Calculated properties

Crystal	Symmetry	System	Functional	Result
S₃SeZn₄	P4̄3m	N at the S position	HSE06 hybrid DFT	(+1/0) defect level above the top of the valence band 0.08 eV; (+1/0) defect level below the bottom of the conduction band 2.98 eV; (0/-1) defect level above the top of the valence band 0.15 eV; (0/-1) defect level below the bottom of the conduction band 2.91 eV
LiAlGe	F-43m	Li on Al's site	r2SCAN with HSE06 band edges	(0/-1) defect level above the top of the valence band 0.02 eV; (0/-1) defect level below the bottom of the conduction band 0.40 eV; (-1/-2) defect level above the top of the valence band 0.08 eV; (-1/-2) defect level below the bottom of the conduction band 0.34 eV